We ran PBEsol on a two-dimensional (2D) nanosheet of BiSbTe3 (+1% in-plane biaxial strain) (remark: without LO-TO splitting) and found that its maximum zone-center phonon frequency (no LO-TO splitting) is 166 1/cm. When CsCl-type LiAu is calculated with PBE (remark: without LO-TO splitting), the maximum zone-center phonon frequency (no LO-TO splitting) is 324 1/cm.